Crystal, System, Theory, Remark, Segregation energy of the defect from the NiSi2 lattice interior (negative = trapped at the boundary) [eV]
diffusion of the Ni vacancy along the coincidence interface of Si-terminated NiSi2(111) with O-terminated α-quartz SiO2(0001), "7:4 lattice match, 19.1° rotation, strains of 2.4% and 2.4% in SiO2", DFT (r2SCAN), this method missed its lab check; an idealized interface; may depend on the cell's width, -1.84